Computed values

gas-phase dissociative electron attachment e⁻ + In(EtCp)Me2 → InMe2⁻ + EtCp / r²SCAN-D4//ωB97X-D3(BJ) (remark: not checked against measurements) / thermochemical threshold at 0 K: 1.20 eV
gas-phase ion-pair formation e⁻ + InMe(OH)2 → In(OH)2⁻ + CH3⁺ + e⁻ / CCSD(T)//ωB97X-D3(BJ) (remark: not checked against measurements) / thermochemical threshold at 0 K: 10.03 eV
production of OH⁻ plus P(OH) by dissociative attachment of a free electron to vapor-phase P(OH)$_{2}$ / PBE0-D3(BJ)//ωB97X-D3(BJ) (remark: not checked against measurements) / thermochemical threshold at 0 K: 2.41 eV
gas-phase dissociative ionization e⁻ + AlH2(SiMe3) → AlH(SiMe3) + H⁺ + 2 e⁻ / PBE0-D3(BJ)//ωB97X-D3(BJ) (remark: not checked against measurements) / thermochemical threshold at 0 K: 16.90 eV
capture of a free electron by vapor-phase Pt(CO)$_{2}$(PF$_{3}$) with dissociation to Pt(CO)(PF$_{3}$)⁻ + CO / PBE0-D3(BJ)//ωB97X-D3(BJ) (remark: not checked against measurements) / thermochemical threshold at 0 K: 0.22 eV
dissociative electron attachment to gas-phase GaF$_{2}$ yielding F⁻ and GaF / CCSD(T)//ωB97X-D3(BJ) (remark: not checked against measurements) / thermochemical threshold at 0 K: -0.45 eV
gas-phase dissociative electron attachment e⁻ + GeH3Et → GeH3⁻ + C2H5 / CCSD(T)//ωB97X-D3(BJ) (remark: not checked against measurements) / thermochemical threshold at 0 K: 1.58 eV
the gas-phase dissociative ionization e⁻ + Y(OMe)3 → Y(OMe)2⁺ + OCH3 + 2 e⁻ / r²SCAN-D4//ωB97X-D3(BJ) (remark: not checked against measurements) / thermochemical threshold at 0 K: 9.90 eV
the gas-phase dissociative electron attachment e⁻ + NbF5(C2H4) → NbF5⁻ + C2H4 / ωB97M-V//ωB97X-D3(BJ) (remark: not checked against measurements) / thermochemical threshold at 0 K: -1.59 eV
gas-phase electron-impact dissociative ionization e + Ir(CO)(NH$_{3}$) → Ir(NH$_{3}$)⁺ + CO + 2e / r²SCAN-D4//ωB97X-D3(BJ) (remark: not checked against measurements) / thermochemical threshold at 0 K: 10.84 eV
dipolar dissociation (DD) channel e⁻ + IrOCl → O⁻ + [IrCl]⁺ + e⁻ (gas phase) / CCSD(T)//ωB97X-D3(BJ) (remark: not checked against measurements; some of this molecule's thresholds have a large triples correction; spin-contaminated) / thermochemical threshold at 0 K: 13.13 eV
gas-phase dissociative electron attachment e⁻ + SnMe3(iPr) → SnMe2(iPr) + CH3⁻ / ωB97M-V//ωB97X-D3(BJ) (remark: not checked against measurements) / thermochemical threshold at 0 K: 2.93 eV